HSE06-D3//r²SCAN+rVV10 run on phenol adsorbed on α-cristobalite SiO2(101) with 2.4 OSiMe3 and 2.4 OH per nm², molecularly adsorbed at 0.61 per nm² (remark: not checked against measurements; distant slab atoms move, so it may depend on the cell's size; one of several forms of this termination) finished: adsorbate binding energy E_b (more negative = stronger binding) = -0.93 eV